DFT results

Task: estimate the spin-polarised G₀W₀@HSE06 result for BaMn2O3 in #71.
Answer: height of the lowest empty d state above the conduction band bottom from one-shot GW on top of HSE06 1.64 eV

Task: estimate the RPBE against the same structure result for ZnAl2Se4 in Amm2 (compare: structure).
Answer: RPBE energy above the lower-energy polymorph in the attempt's report 43 meV per atom

Q: What does r²SCAN give for O3-LiVO2?
A: The mass density is 4.25 g/cm³, the energy above the convex hull of competing phases is 32 meV per atom and the cohesive energy is 5.53 eV/atom.
When it is measured, the density is 4.4 g/cm³.

Task: estimate the HSE06 result for KAg2Bi in #65.
Answer: calculated band gap 0.00 eV

Task: estimate the r²SCAN result for MnFePd2 in P4/mmm.
Answer: cell volume per atom 14.3 Å³ per atom

Q: What does r²SCAN give for Te3O8 in #5?
A: The calculated direct band gap is 2.41 eV.

Q: What does r2SCAN+rVV10 give for I-Cu2MoS4 in I-42m?
A: The mass density is 4.02 g/cm³, the energy above the convex hull of competing phases is 64 meV per atom and the cohesive energy is 4.32 eV/atom.

Task: estimate the r²SCAN result for GaAlB2O6 in C2/c.
Answer: mass density 4.59 g/cm³, energy above the convex hull of competing phases 50 meV per atom and cohesive energy 6.19 eV/atom